According to HISS, Li₂CuAsS₄ in I4̄2m, tetragonal has a calculated energy band gap of 2.88 eV. According to evGW@r2SCAN, rocksalt lanthanum nitride has a calculated energy band gap of 0.27 eV. At the HISS level, ScZnIn₂ in P4/mmm, tetragonal shows a calculated energy band gap of 0.00 eV. At the PBEsol level, antiperovskite Sc₃InN (uniaxial ε_[111] = -3%, ε⊥ = 0) shows a calculated energy band gap of 0.00 eV.